C6H9TlF3NO (P21/c); r²SCAN+D3(BJ) (remark: doubtful); hole mass (harmonic mean over directions) 7.060 m_e
C14H10 (P21); PBEsol+D3(BJ); hole mass (harmonic mean over directions) 2.335 m_e
perovskite LaLuO₃, -3.6% (100) biaxial strain; GGA-PBEsol; hole mass (harmonic mean over directions) 1.084 m_e; energy relative to the unstrained cell 31.61 meV/atom; mean in-plane stress, positive in tension -9.764 GPa
rhombohedral Bi2 In2 Se3 Te3 (R3m); GGA-PBEsol; hole mass (harmonic mean over directions) 0.563 m_e
rhombohedral Fe1 Na1 O6 Sb2 (R3); GGA-PBEsol (remark: not the ground state; doubtful: it relaxed to a cell whose proportions differ from the given one's by over 8%); hole mass (harmonic mean over directions) 4.258 m_e; largest spin moment on one atom 3.932 μB
chalcopyrite CuAlSe₂; GGA-PBEsol; hole mass (harmonic mean over directions) 0.320 m_e
monoclinic Cd4 Se3 Te1 (Cm); mBJ; hole mass (harmonic mean over directions) 0.445 m_e
C3H4I2O2 (P21/c); r²SCAN+D3(BJ)-ATM; hole mass (harmonic mean over directions) 2.285 m_e
C4Cl3CoO4Pb (R3); rev-vdW-DF2 (remark: doubtful); hole mass (harmonic mean over directions) 6.200 m_e
orthorhombic Au2 Pb1 Se4 Si1 (I222), constrained to the BaAu₂SiSe₄ lattice; BLYP; hole mass (harmonic mean over directions) 0.664 m_e
orthorhombic Br3 C2 N1 (Cmc2₁), at a pressure of 3 GPa; r²SCAN+D3(BJ); hole mass (harmonic mean over directions) 1.161 m_e
trigonal Al1 As2 In2 P1 (P3m1), at a pressure of 1.5 GPa; SCAN; hole mass (harmonic mean over directions) 0.169 m_e
rhombohedral As2 K4 Li1 Rb1 (R-3m); HLE16 (remark: doubtful); hole mass (harmonic mean over directions) 1.939 m_e
trigonal Bi1 Ga1 O6 S1 (P312); GGA-PBEsol; hole mass (harmonic mean over directions) 0.629 m_e; shear modulus (Hill average) 71.79 GPa; Young's modulus (Hill average) 188.1 GPa; elastic constant C11 304.8 GPa; elastic constant C12 151.1 GPa; elastic constant C13 97.24 GPa
monoclinic C₂₂H₁₈N₄O₆S₂ (P2₁/c), +1.5% [100] uniaxial strain, lateral dimensions fixed; rVV10; hole mass (harmonic mean over directions) 3.576 m_e; energy relative to the unstrained cell 0.291 meV/atom; uniaxial stress, positive in tension 0.594 GPa
cubic Kr (Im-3m); LDA+SOC (remark: doubtful); hole mass (harmonic mean over directions) 2.691 m_e
Ba2ZrPdO6 (Fm-3m); r2SCAN meta-GGA (remark: doubtful); hole mass (harmonic mean over directions) 2.603 m_e
Sr2CdZnO2Se2 (P3m1); GGA-PBEsol; hole mass (harmonic mean over directions) 0.413 m_e; shear modulus (Hill average) 26.45 GPa; Young's modulus (Hill average) 69.09 GPa; elastic constant C11 102.7 GPa; elastic constant C12 48.95 GPa
BaSr3Zr4O12 (P-42m), +1% biaxial strain in the (001) plane; r2SCAN meta-GGA (remark: doubtful); hole mass (harmonic mean over directions) 2.674 m_e
monoclinic Cl6 In1 Sc1 (C2); r2SCAN meta-GGA; hole mass (harmonic mean over directions) 2.255 m_e
Ge2 Se1 Te1, sheet, +3% uniaxial strain along the shortest lattice vector; MS0; hole mass (harmonic mean over directions) 0.121 m_e; energy relative to the unstrained cell 2.640 meV/atom; uniaxial stress, positive in tension 0.829 N/m
titanite-type CaGe₂O₅ (C2/c); MVS; hole mass (harmonic mean over directions) 2.677 m_e
monoclinic C₃₀H₁₈ (C2/c), at a pressure of 8 GPa; r²SCAN+D3(BJ); hole mass (harmonic mean over directions) 0.886 m_e
orthorhombic Be2 Cd4 Hg1 Mg1 Te8 (Imm2); r2SCAN meta-GGA; hole mass (harmonic mean over directions) 0.261 m_e